Calculated properties

We ran DFT (LDA) on the (1 0 0) Al₄GaN₅ surface (I-4) (3.5 Å film) and found that its calculated band gap is 0.63 eV.
When the (0 0 1) Mn₂Ge surface (I4/mmm) (18.4 Å film) is calculated with DFT (r2SCAN), the net moment is 1.63 μB/atom.
We ran MS-B86bl on Au substituting for Mg in BaMgF4 (Cmcm) (1 in 4) (remark: doubtful: it includes the strain energy of another functional's geometry) and found that its substitution energy is 8.87 eV.
We ran r2SCAN+D3(BJ) on CaCs₂ClI₃ (Immm) (remark: doubtful) and found that its hole mass (harmonic mean over directions) is 1.635 m_e.
We ran hybrid DFT (HSE06) on the V_Sc[0] defect (site 1 of 3) in Sc₃LaO₆ (R3) (40-atom cell, from the pure elements) and found that its defect formation energy is 14.14 eV.
When the (10-10) Ga₄MgSr surface (P6/mmm) (11.8 Å film) is calculated with DFT (PBEsol), the surface energy is 0.89 J/m2.
When the (10-11) Rh₆Ta₇ surface (R-3m) (13.3 Å film) is calculated with MVS, the work function is 4.25 eV.
When TiIn₂F₆ (C2/m) is calculated with DFT (r2SCAN) (remark: doubtful: it relaxed to a cell whose proportions differ from the given one's by over 8%), the calculated smallest direct gap is 1.853 eV.
We ran DFT (r2SCAN) on the Ag_Cu defect in Ga₄CuPt₃Ca₂ (P-4m2) (1 in 4) and found that its density of states within about 0.4 eV of the Fermi level is 0.449 states/eV per atom.
We ran hybrid DFT (HSE06) on a neutral Mg interstitial in MgZr3 (Pmmn) (32-atom cell) and found that its density of states within about 0.4 eV of the Fermi level is 0.719 states/eV per atom.
When Os₃Pu₅ (C2/c) is calculated with AM05, the density of states within about 0.4 eV of the Fermi level is 2.951 states/eV per atom, the spin polarisation near the Fermi level is 76.34 % and the largest spin moment on one atom is 4.852 μB.
When the P_Sb defect in PdCa₆Sb₂ (P-62m) (1 in 6) is calculated with rMS-RPBEl, the density of states within about 0.4 eV of the Fermi level is 0.557 states/eV per atom.